amorphous phase of InGaZnO₄ (270 K/ps quench), O atom (bonded to 1 In, 2 Ga and 1 Zn; 3.98 Å from the defect) at interstitial H (charge -1; as a hydroxyl; nearest metals Ga at 2.3 Å, Ga at 2.8 Å, In at 3.3 Å, In at 3.3 Å and In at 3.6 Å) by LAK on r²SCAN geometries (remark: such values missed their lab check; a learned potential made the glass; metals trap two of the electrons, and in HSE06 such forms are almost never as stable as charge +1) → ¹⁷O quadrupolar coupling constant C_Q -1.73 MHz